HSE06 gives HfTiCN in P2/m a ΔE_f of -1.44 eV per atom.
optB86b-vdW gives Pb2ZnSnS4 in Pmm2 (remark: doubtful: it includes the strain energy of another functional's geometry) a ΔE_f of -0.58 eV per atom.